Q: What does DFT (r2SCAN) give for tetragonal YRuAsO (space group P4/nmm, #129)?
A: The number of electrons in occupied 4p states per As atom is 3.5, the DOS-weighted average of E − EF over occupied As 4p states is -4.05 eV, the number of electrons in occupied 2p states per O atom is 4.9 and the DOS-weighted average of E − EF over occupied O 2p states is -4.51 eV.

Task: estimate the r²SCAN+rVV10 result for monoclinic GdSbBr6 (space group C2, #5).
Answer: number of electrons in occupied 4p states per Br atom 5.3 and mean energy of the filled bromine 4p states measured from the valence band edge -1.97 eV

Q: What does DFT (r2SCAN) give for NaRh2GeAs (space group I4mm)?
A: The number of electrons in occupied 4s states per As atom is 1.6, the DOS-weighted average of E − EF over occupied As 4s states is -12.02 eV, the number of electrons in occupied 4p states per As atom is 3.5 and the DOS-weighted average of E − EF over occupied As 4p states is -4.41 eV.

Task: estimate the DFT (r2SCAN) result for tetragonal La4In (space group I4/m, #87).
Answer: number of electrons in occupied 5p states per In atom 2.1 and DOS-weighted average of E − EF over occupied In 5p states -1.38 eV

Q: What does DFT (r2SCAN) give for tetragonal VBO4 (space group I-4, #82)?
A: The number of electrons in occupied 3d states per V atom is 2.9, the mean energy of the filled vanadium 3d states measured from the valence band edge is -3.42 eV, the number of electrons in occupied 2p states per B atom is 0.9, the mean energy of the filled boron 2p states measured from the valence band edge is -5.19 eV, the number of electrons in occupied 2p states per O atom is 4.8 and the mean energy of the filled oxygen 2p states measured from the valence band edge is -2.60 eV.

Task: estimate the r²SCAN+rVV10 result for monoclinic C12H8N4NiO2 (space group P2_1/c, #14).
Answer: number of electrons in occupied 3d states per Ni atom 8.3, mean energy of the filled nickel 3d states measured from the valence band edge -1.77 eV, number of electrons in occupied 2p states per C atom 2.4, mean energy of the filled carbon 2p states measured from the valence band edge -5.75 eV, number of electrons in occupied 2p states per O atom 4.7 and mean energy of the filled oxygen 2p states measured from the valence band edge -4.33 eV

Task: estimate the r²SCAN+rVV10 result for rhombohedral KAgSn2I6 (space group R3, #146).
Answer: number of electrons in occupied 3p states per K atom 6.0, mean energy of the filled potassium 3p states measured from the valence band edge -13.97 eV, number of electrons in occupied 4d states per Ag atom 9.9, mean energy of the filled silver 4d states measured from the valence band edge -3.36 eV, number of electrons in occupied 5s states per Sn atom 1.9 and mean energy of the filled tin 5s states measured from the valence band edge -6.03 eV

Task: estimate the r²SCAN+rVV10 result for triclinic C12H18N2O3S (space group P-1, #2).
Answer: number of electrons in occupied 2p states per N atom 4.0, mean energy of the filled nitrogen 2p states measured from the valence band edge -4.68 eV, number of electrons in occupied 3p states per S atom 1.5 and mean energy of the filled sulfur 3p states measured from the valence band edge -6.83 eV

Q: What does DFT (r2SCAN) give for orthorhombic ZrTiRh (space group Imma, #74)?
A: The number of electrons in occupied 4d states per Zr atom is 3.0, the DOS-weighted average of E − EF over occupied Zr 4d states is -1.81 eV, the number of electrons in occupied 3d states per Ti atom is 2.9, the DOS-weighted average of E − EF over occupied Ti 3d states is -1.75 eV, the number of electrons in occupied 4d states per Rh atom is 8.2 and the DOS-weighted average of E − EF over occupied Rh 4d states is -3.20 eV.

Task: estimate the r²SCAN+rVV10 result for Hg3ZrSe2Cl6 (space group P-3m1).
Answer: number of electrons in occupied 5d states per Hg atom 9.9, mean energy of the filled mercury 5d states measured from the valence band edge -5.33 eV, number of electrons in occupied 4d states per Zr atom 2.4, number of electrons in occupied 4p states per Se atom 4.6, mean energy of the filled selenium 4p states measured from the valence band edge -1.59 eV and number of electrons in occupied 3p states per Cl atom 5.5

Task: estimate the r²SCAN+rVV10 result for triclinic TlIBr5 (space group P-1, #2).
Answer: number of electrons in occupied 6s states per Tl atom 1.2, mean energy of the filled thallium 6s states measured from the valence band edge -6.03 eV, number of electrons in occupied 6p states per Tl atom 1.3, number of electrons in occupied 5p states per I atom 4.5, mean energy of the filled iodine 5p states measured from the valence band edge -2.62 eV and number of electrons in occupied 4p states per Br atom 5.2

Q: What does DFT (r2SCAN) give for tetragonal Y2Cu4GaSi3 (space group P-4m2, #115)?
A: The number of electrons in occupied 4d states per Y atom is 2.3, the DOS-weighted average of E − EF over occupied Y 4d states is -2.78 eV, the number of electrons in occupied 3d states per Cu atom is 9.7, the DOS-weighted average of E − EF over occupied Cu 3d states is -3.91 eV, the number of electrons in occupied 4s states per Ga atom is 1.2 and the DOS-weighted average of E − EF over occupied Ga 4s states is -7.11 eV.